DFT results

We ran HISS on a Si vacancy near the interface of Si3N4 on Si(001) (3.8 Å into the Si from interface 1, at a site bonded to 4 Si) (remark: one site in one model; the defect moves or rebonds away from this site; includes a wider rearrangement of the stack; the carrier is trapped on other atoms nearby; not converged with the cell's size; the same calculation in HSE06 missed its lab check) and found that its Fermi energy relative to the Si VBM at which charge states +2 and 0 are equally stable is 0.16 eV. When interstitial H near the SiO<sub>2</sub>/Si(110) interface (interface 1, 0.3 Å deep in Si, 1 bonded Si neighbours when charged +1, 1 when charged -1) is calculated with TASK (remark: one site in one model; the same calculation in HSE06 missed its lab check), the Fermi energy relative to the Si VBM at which charge states +1 and -1 are equally stable is 0.68 eV. When interstitial O near the HfSiO<sub>4</sub>/Si(001) interface (d = 0.5 Å into Si, interface 2, lower Si (001)/HfSiO<sub>4</sub>, q = +2: bonded to 3 Si, q = -2: bonded to 2 Si) is calculated with HSE06 (remark: one site in one model; a metastable level; not converged with the cell's size; its depth differs with its charge; this method missed its lab check), the Fermi energy relative to the Si VBM at which charge states +2 and +1 are equally stable is 0.23 eV, the trap level depth E<sub>c</sub> − E<sub>t</sub> for the +2/+1 transition, relative to E<sub>c</sub> of silicon is 0.90 eV, the Fermi level above the amorphous HfSiO<sub>4</sub> VBM at which charge states +2 and +1 have equal formation energy is 3.56 eV and the conduction band minimum of amorphous HfSiO<sub>4</sub> minus the (+2/+1) charge transition level is 2.34 eV. When N on Si's site near the interface of Si4O5N2 on Si(001) (3.9 Å into the Si from interface 1) is calculated with TASK (remark: one site in one model; the same calculation in HSE06 missed its lab check), the Fermi energy relative to the Si VBM at which charge states 0 and -1 are equally stable is 0.76 eV. When an N vacancy with added H near the interface of Si2N2O on Si(001) (0.2 Å into the Si from interface 1) is calculated with HISS (remark: one site in one model; a metastable level in HSE06; the passivant doesn't stay bonded at the defect; includes a wider rearrangement of the stack; its depth differs with its charge; the same calculation in HSE06 missed its lab check), the Fermi energy relative to the Si VBM at which charge states +2 and +1 are equally stable is 0.19 eV. When interstitial O near the interfaces of Hf<sub>0.5</sub>Zr<sub>0.5</sub>O<sub>2</sub> on an interfacial SiO<sub>2</sub> layer on Si(001) (1.9 Å into the amorphous Hf0.5Zr0.5O2 from interface 2, the first interface of SiO2 with Hf0.5Zr0.5O2, bonded to 2 Hf + 1 O at charge 0, bonded to 2 Hf + 1 Zr at charge -2) is calculated with HSE06 (remark: one site in one model; one charge is only metastable; this method missed its lab check), the Fermi energy relative to the Si VBM at which charge states 0 and -2 are equally stable is -1.30 eV, the trap level depth E<sub>c</sub> − E<sub>t</sub> for the 0/-2 transition, relative to E<sub>c</sub> of silicon is 2.43 eV, the Fermi level above the amorphous SiO<sub>2</sub> VBM at which charge states 0 and -2 have equal formation energy is 2.17 eV, the conduction band minimum of amorphous SiO<sub>2</sub> minus the (0/-2) charge transition level is 5.30 eV, the Fermi level above the amorphous Hf<sub>0.5</sub>Zr<sub>0.5</sub>O<sub>2</sub> VBM at which charge states 0 and -2 have equal formation energy is 1.83 eV and the conduction band minimum of amorphous Hf<sub>0.5</sub>Zr<sub>0.5</sub>O<sub>2</sub> minus the (0/-2) charge transition level is 3.48 eV. We ran r²SCAN on substitutional B on the Si site near the Si(001) surface covered with HfO<sub>2</sub> (interface 1 (upper Si(001) against HfO<sub>2</sub>) + 0.0 Å into a-HfO<sub>2</sub>) (remark: one site in one model; a metastable level in HSE06; includes a wider rearrangement of the stack; the same calculation in HSE06 missed its lab check) and found that its Fermi energy relative to the Si VBM at which charge states +1 and 0 are equally stable is 0.49 eV. We ran HSE06 on interstitial H near the interface of ZrO2/SiO2 on Si(001) (0.7 Å into the amorphous SiO2 from interface 2, the first interface of SiO2 with ZrO2, bonded to 1 O at charge +1, bonded to 1 Zr at charge -1) (remark: one site in one model; its depth differs with its charge; this method missed its lab check) and found that its Fermi energy relative to the Si VBM at which charge states +1 and -1 are equally stable is 0.63 eV, its trap level depth E<sub>c</sub> − E<sub>t</sub> for the +1/-1 transition, relative to E<sub>c</sub> of silicon is 0.49 eV, its Fermi level above the amorphous SiO<sub>2</sub> VBM at which charge states +1 and -1 have equal formation energy is 4.15 eV, its conduction band minimum of amorphous SiO<sub>2</sub> minus the (+1/-1) charge transition level is 3.32 eV, its Fermi level above the amorphous ZrO<sub>2</sub> VBM at which charge states +1 and -1 have equal formation energy is 3.72 eV and its conduction band minimum of amorphous ZrO<sub>2</sub> minus the (+1/-1) charge transition level is 1.34 eV.